DFT results

When monoclinic LaHgO2Cl (P21/m) is calculated with DFT-r2SCAN, the calculated band gap is 3.21 eV. We ran DFT-r2SCAN on BaMgAl (C2/m) and found that its calculated band gap is 0.00 eV. When Sr3Ag9Ga2 (Immm) is calculated with DFT-r2SCAN, the calculated band gap is 0.00 eV. We ran DFT-r2SCAN on orthorhombic HgMnGeS3 (Cmcm) and found that its calculated band gap is 0.00 eV. When orthorhombic barium palladium neptunium sulfide BaPdNp2S4 (Cmcm) is calculated with DFT-HSE06, the calculated band gap is 0.69 eV. When monoclinic lithium cobalt oxide Li2CoO3 (C2/m) is calculated with DFT-HSE06, the calculated band gap is 2.82 eV. When MnTa2S6 (P-1) is calculated with DFT-HSE06, the calculated band gap is 0.77 eV. When tetragonal barium magnesium platinum antimonide Ba2MgPt3Sb4 (P-4m2) is calculated with DFT-HSE06, the calculated band gap is 0.00 eV. When Na9GdSi4S12 (C2) is calculated with DFT-HSE06, the calculated band gap is 3.43 eV. We ran r2SCAN+rVV10 on cubic ordered Rb0.75K0.25Cl (Pm-3m) and found that its calculated band gap is 5.55 eV. When monoclinic yttrium rhodium germanide Y4Rh4Ge3 (C2/c) is calculated with DFT-r2SCAN, the calculated band gap is 0.00 eV. When AgBi2NbO6 (P21/c) is calculated with DFT-HSE06, the calculated band gap is 3.08 eV.